Q: What does HSE06 hybrid DFT give for the neutral point defect C_i in monoclinic Mo2N3 [No. 8] (30-atom supercell)?
A: The calculated HOMO-LUMO energy gap ΔE_HL is 0.000 eV.

Q: What does HSE06 hybrid DFT give for the point defect Ti_Ca in hexagonal Ca3Bi2Sb [No. 193] (x_Ti = 8.33%)?
A: The calculated HOMO-LUMO energy gap ΔE_HL is 0.000 eV.

Task: estimate the r2SCAN-L result for the point defect As_S (site 2 of 4) in monoclinic Zr2TiSnS8 [No. 10] (1 of 16 replaced).
Answer: calculated HOMO-LUMO energy gap ΔE_HL 0.000 eV

Task: estimate the DFT-LDA result for the point defect Ni_Ag (site 2 of 2) in tetragonal Ag2GaBO4 [No. 82] (x_Ni = 25%).
Answer: calculated HOMO-LUMO energy gap ΔE_HL 0.000 eV

Task: estimate the MS-B86bl result for rhombohedral ordered InAs0.875Sb0.125 [No. 146].
Answer: calculated HOMO-LUMO energy gap ΔE_HL 0.029 eV

Task: estimate the DFT (PBEsol) result for Zn substituting for Cd in CdHg2Te3 [Cc] (1 in 6).
Answer: calculated HOMO-LUMO energy gap ΔE_HL 0.000 eV

Task: estimate the HISS result for a neutral As vacancy in KAs4O6Br [P6/mmm] (36-atom cell) (remark: doubtful: the run may have ended in a false, metastable or unconverged electronic or spin state).
Answer: calculated HOMO-LUMO energy gap ΔE_HL 1.257 eV and net magnetic moment of the simulation cell (spin only) 3 μB

Task: estimate the DD-PBE0 result for the point defect Te_P in triclinic Cs2PSe5 [No. 2] (1 of 4 replaced).
Answer: calculated HOMO-LUMO energy gap ΔE_HL 1.350 eV, net magnetic moment of the simulation cell (spin only) 1 μB and largest on-site spin moment 0.286 μB

Q: What does GW (G₀W₀@r2SCAN) give for the point defect As_Se in monoclinic KGaSe2 [No. 15] (1 of 16 replaced)?
A: The calculated HOMO-LUMO energy gap ΔE_HL is 1.825 eV.

Q: What does BEEF-vdW give for the point defect In_Cd (site 2 of 3) in monoclinic ordered Cd0.75Zn0.25Se0.5Te0.5 [No. 6] (1 of 12 replaced)?
A: The calculated HOMO-LUMO energy gap ΔE_HL is 0.000 eV.

Task: estimate the HSE06 hybrid DFT result for Al substituting for Ge (site 2 of 2) in La8PtGe5 [I-4] (1 in 10).
Answer: calculated HOMO-LUMO energy gap ΔE_HL 0.000 eV

Q: What does DFT (PBEsol) give for the point defect Sb_As (site 4 of 4) in monoclinic ordered In0.8Ga0.2P0.2As0.8 [No. 8] (x_Sb = 25%)?
A: The calculated HOMO-LUMO energy gap ΔE_HL is 0.000 eV.

Task: estimate the optB88-vdW result for a neutral Ga-on-Te antisite in MgGaAlSe3Te [P1] (35-atom cell).
Answer: calculated HOMO-LUMO energy gap ΔE_HL 0.410 eV

Task: estimate the HSE06 hybrid DFT result for the point defect Sn_P in hexagonal KZnP [No. 194] (1 of 8 replaced).
Answer: calculated HOMO-LUMO energy gap ΔE_HL 0.000 eV

Q: What does rMS-RPBEl give for rhombohedral In3Ga4P3As4 [No. 160]?
A: The calculated HOMO-LUMO energy gap ΔE_HL is 0.135 eV.

Task: estimate the DFT (PBEsol) result for the point defect Bi_Se (site 3 of 4) in rhombohedral Cd5HgSe6 [No. 146] (1 of 12 replaced) (remark: doubtful: the moment doesn't fit the electron count, so bands are partly filled on this k-mesh).
Answer: calculated HOMO-LUMO energy gap ΔE_HL 0.000 eV

Q: What does DFT (PBEsol) give for the point defect Hg_Ga (site 2 of 2) in orthorhombic Ga6N3P2As [No. 21] (x_Hg = 8.33%)?
A: The calculated HOMO-LUMO energy gap ΔE_HL is 0.000 eV.

Task: estimate the r2SCAN meta-GGA result for the neutral point defect P_i in monoclinic In2Al2N3P [No. 6] (32-atom supercell).
Answer: calculated HOMO-LUMO energy gap ΔE_HL 0.000 eV

Task: estimate the HSE06 hybrid DFT result for the neutral point defect V_As (next to 2 B) in monoclinic In2B2PAs3 [No. 8] (32-atom supercell).
Answer: calculated HOMO-LUMO energy gap ΔE_HL 0.000 eV

Task: estimate the WC result for tetragonal cadmium diarsenide [No. 98].
Answer: calculated HOMO-LUMO energy gap ΔE_HL 0.158 eV

Task: estimate the r2SCAN+rVV10 result for triclinic Sc2ZnVO6 [No. 1].
Answer: calculated HOMO-LUMO energy gap ΔE_HL 0.765 eV

Q: What does HSE06+D3(BJ) give for Sb substituting for Se in H2VSeO5 [P-1] (1 in 4)?
A: The calculated HOMO-LUMO energy gap ΔE_HL is 1.440 eV, the net magnetic moment of the simulation cell (spin only) is 3 μB and the largest on-site spin moment is 1.064 μB.

Task: estimate the optPBE-vdW result for MgHg6Te7 [Cm].
Answer: calculated HOMO-LUMO energy gap ΔE_HL 0.000 eV

Q: What does r2SCAN+D3(BJ)-ATM+SOC give for the point defect Cd_Ti (3-fold site) in 413 MAX phase Ti4AlN3 (x_Cd = 12.5%)?
A: The calculated HOMO-LUMO energy gap ΔE_HL is 0.000 eV.

Q: What does HSE06 hybrid DFT give for the neutral point defect V_Cd (site 2 of 8) in rhombohedral ordered CdS0.5Se0.5 [No. 160] (48-atom supercell)?
A: The calculated HOMO-LUMO energy gap ΔE_HL is 0.000 eV and the largest on-site spin moment is 0.029 μB.

Task: estimate the HSE06 hybrid DFT result for Sn substituting for Ga (8-fold site) in Ti4VGa3 [I4/mmm] (1 in 12).
Answer: calculated HOMO-LUMO energy gap ΔE_HL 0.000 eV

Q: What does B1WC give for the neutral point defect V_Zr in full-Heusler ZrFe2Si (32-atom supercell)?
A: The calculated HOMO-LUMO energy gap ΔE_HL is 0.000 eV, the net magnetic moment of the simulation cell (spin only) is 20 μB and the largest on-site spin moment is 2.430 μB.

Task: estimate the HSE06 hybrid DFT result for W substituting for Hg in Cu2HgSnTe4 [I-42m] (1 in 4).
Answer: calculated HOMO-LUMO energy gap ΔE_HL 0.000 eV, net magnetic moment of the simulation cell (spin only) 1.999 μB and largest on-site spin moment 1.316 μB

Q: What does r2SCAN meta-GGA give for the point defect In_Li in rhombohedral LiLa2FeO6 [No. 148] (1 of 4 replaced) (remark: not the ground state)?
A: The calculated HOMO-LUMO energy gap ΔE_HL is 0.000 eV.

Task: estimate the DFT-LDA result for a neutral Te-on-Zn antisite (next to 1 Se and 3 Te) in Cd3Zn3SeTe5 [P3m1] (36-atom cell).
Answer: calculated HOMO-LUMO energy gap ΔE_HL 0.153 eV

Q: What does DD-PBE0 give for the point defect N_O (site 1 of 3) in tetragonal silicon(IV) oxide [No. 141] (x_N = 6.25%)?
A: The calculated HOMO-LUMO energy gap ΔE_HL is 6.953 eV, the net magnetic moment of the simulation cell (spin only) is 1 μB and the largest on-site spin moment is 0.636 μB.

Task: estimate the HSE06 hybrid DFT result for the point defect P_O (site 1 of 2) in tetragonal ordered LaCd0.5Zn0.5AsO [No. 115] (1 of 16 replaced).
Answer: calculated HOMO-LUMO energy gap ΔE_HL 0.000 eV